Calculated properties

Ti8AgAuAl6 (I4/mmm)
functional: MACE-MPA-0 (machine-learned potential)
elastic constant C44: 103.9 GPa
Poisson's ratio (Hill average): 0.290
longitudinal speed of sound in a polycrystal: 6.351 km/s
transverse speed of sound in a polycrystal: 3.453 km/s
elastic Debye temperature: 451.6 K

C4Br2F6Te (C2/c, no. 15), P = 1.5 GPa
functional: HSE06+D3
lattice constant a: 9.212 Å
lattice constant b: 10.76 Å
lattice constant c: 9.111 Å
density: 3.426 g/cm³
mean distance to the nearest neighbour: 1.583 Å
shortest distance from F to its first shell of neighbours: 1.306 Å

diiron silicide (Fe2Si) (P-3m1, no. 164)
functional: PBEsol
lattice constant a: 3.885 Å
lattice constant c: 4.777 Å
density: 7.435 g/cm³
mean distance to the nearest neighbour: 2.360 Å
shortest distance from Fe to its first shell of neighbours: 2.345 Å
longest distance from Fe to its first shell of neighbours: 2.401 Å
measured: a = 4.052 Å (hexagonal); Fe2Si (phase not stated): density = 7 g/cm³

Si9C7 (R3m), at 1 GPa
functional: GFN1-xTB (tight binding)
density of states within about 0.4 eV of the Fermi level: 0.194 states/eV per atom